Calculated properties

| Formula | Method | Remark | Insulator density [g/cm³] | Insulator's optical permittivity |
|---|---|---|---|---|
| Zn<sub>0.6</sub>Al<sub>0.4</sub>O<sub>0.73</sub>N<sub>0.31</sub>/4H-SiC | r2SCAN | a learned potential made the glass | 3.961 | 3.604 |
| amorphous Si0.7Ti0.3O2 on SiGe3 | r2SCAN | a learned potential made the glass; this method failed its lab check | 2.359 | 2.533 |
| Ti<sub>0.6</sub>Ga<sub>0.4</sub>O<sub>1.8</sub>/InSb | r2SCAN | a learned potential made the glass; this method failed its lab check | 3.787 | 4.016 |
| amorphous Al0.6B0.4O1.5 on Si | r2SCAN | a learned potential made the glass; this method failed its lab check | 2.361 | 2.344 |
| Dy<sub>0.8</sub>Zr<sub>0.2</sub>O<sub>1.6</sub>/GaN | r2SCAN | a learned potential made the glass | 7.781 | 4.017 |
| Al<sub>2</sub>Si<sub>2</sub>O<sub>7</sub>/GaAs | r2SCAN | a learned potential made the glass; this method failed its lab check | 2.375 | 2.264 |
| Mg<sub>x</sub>Ba<sub>1−x</sub>O (x = 0.8)/Ge | r2SCAN | a learned potential made the glass; this method failed its lab check | 3.654 | 3.071 |
| Sn<sub>x</sub>Zr<sub>1−x</sub>O<sub>2</sub> (x = 0.9)/MoSe<sub>2</sub> monolayer | r2SCAN | a learned potential made the glass; this method failed its lab check | 5.885 | 3.958 |
| Si<sub>x</sub>Ge<sub>1−x</sub>O<sub>2</sub> (x = 0.6)/MoS<sub>2</sub> monolayer | r2SCAN | a learned potential made the glass; this method failed its lab check | 2.782 | 2.260 |
| B<sub>2</sub>Ca<sub>2</sub>O<sub>5</sub>/WSe<sub>2</sub> monolayer | r2SCAN | a learned potential made the glass; this method failed its lab check | 2.372 | 2.517 |
| Zr<sub>0.6</sub>Tm<sub>0.4</sub>O<sub>1.8</sub>/InP | r2SCAN | a learned potential made the glass; this method failed its lab check | 6.570 | 4.123 |
| Si<sub>0.8</sub>P<sub>0.2</sub>O<sub>2.1</sub>/GaAs | r2SCAN | a learned potential made the glass; this method failed its lab check | 2.182 | 2.102 |
| Be<sub>0.9</sub>Si<sub>0.1</sub>O<sub>1.1</sub>/4H-SiC | r2SCAN | a learned potential made the glass | 2.351 | 2.562 |
| Al<sub>0.6</sub>Ga<sub>0.4</sub>O<sub>1.29</sub>N<sub>0.14</sub>/4H-SiC | r2SCAN | a learned potential made the glass | 3.603 | 3.002 |
| Sc<sub>0.5</sub>Si<sub>0.5</sub>O<sub>1.27</sub>N<sub>0.32</sub>/GaN | r2SCAN | a learned potential made the glass | 3.013 | 3.378 |
| La<sub>0.7</sub>Nb<sub>0.3</sub>O<sub>1.8</sub>/MoS<sub>2</sub> monolayer | r2SCAN | a learned potential made the glass; this method failed its lab check | 5.680 | 4.201 |